Computed values

| compound | symmetry | system | functional | total magnetic moment per cell [μ_B] | maximum local spin moment [μ_B] |
|---|---|---|---|---|---|
| Ag4Mn3Te8 | R-3m | Al substituting for Mn, 1 in 6 | HSE06 | 18.71 | 4.401 |
| KC | I4$_1$/acd | boron replacing carbon, substituted fraction x = 1/16 | r2SCAN+D4 | 1 | 0.166 |
| fergusonite lanthanum niobate | - | nickel replacing niobium, substituted fraction x = 1/4 | PBEsol | 5 | 2.075 |
| LiLuC$_2$O$_6$ | R$\bar{3}$ | lead replacing lutetium, substituted fraction x = 1/4 | r2SCAN+rVV10 | 1 | 0.195 |